Computed values

Crystal; System; Theory; Remark; Result
amorphous indium-zinc oxide (2:1 In:Zn); "In atom (bonded to 5 O; to 6 O without the defect; 2.60 Å from the defect) at an O vacancy (charge +2; the missing O was bonded to 3 In and 1 Zn; nearest metals Zn at 2.0 Å, In at 2.4 Å, In at 2.5 Å, In at 2.6 Å and In at 3.3 Å)"; r2SCAN meta-GGA; "such values missed their lab check, which had only other elements; a learned potential made the glass"; "quadrupole coupling C_Q of ¹¹⁵In 368 MHz; field-gradient asymmetry η 0.47"
amorphous In2O3; "In atom (bonded to 6 O; 3.58 Å from the defect) at interstitial H (charge -1; as a hydroxyl; nearest metals In at 2.5 Å, In at 2.6 Å, In at 2.8 Å, In at 2.9 Å and In at 3.3 Å)"; LAK on r2SCAN geometries; "such values missed their lab check, which had only other elements; a learned potential made the glass; it may ionize in a larger cell; metals trap two of the electrons, and in HSE06 such forms are almost never as stable as charge +1"; quadrupole coupling C_Q of ¹¹⁵In 84 MHz
amorphous indium-zinc oxide (5:1 In:Zn); "In atom (bonded to 6 O; 2.99 Å from the defect) at interstitial H (charge -1; as a hydroxyl; nearest metals Zn at 2.4 Å, In at 2.6 Å, In at 2.9 Å, In at 3.0 Å and In at 3.0 Å)"; r2SCAN meta-GGA; "such values missed their lab check, which had only other elements; a learned potential made the glass; the structure isn't a minimum in HSE06; it may ionize in a larger cell; metals trap two of the electrons, and in HSE06 such forms are almost never as stable as charge +1; includes a lasting rearrangement of the glass"; "quadrupole coupling C_Q of ¹¹⁵In -130 MHz; field-gradient asymmetry η 0.30"